{"compound": "Ti2FeCo", "space_group": "P4/mmm, #123", "method": "PET-OMat-S (machine-learned potential)", "energy relative to the composition-weighted average of TiFe and TiCo in their Pm-3m forms [meV/atom]": 4.943}
{"compound": "Ti4Fe3Co", "space_group": "Im-3m", "method": "DFT-PBE", "remark": "doubtful: it includes the strain energy of another functional's geometry", "energy relative to the composition-weighted average of TiFe and TiCo in their Pm-3m forms [meV/atom]": 3.960}